First-principles data

Nb8B8O31S (Cm) by r2SCANh -> E_f -2.69 eV atom⁻¹
YMgGaO4 (#62) by r²SCAN -> E_f -2.94 eV atom⁻¹
AlRuO3 (R32) by r²SCAN -> E_f -2.09 eV atom⁻¹
HgW7F48 (#6) by r2SCAN+rVV10 -> E_f -2.63 eV atom⁻¹